Calculated properties

rhombohedral C2 Si1 Ti1 (R3m, No. 160) by PBE => mean atomic volume 11.9 A^3/atom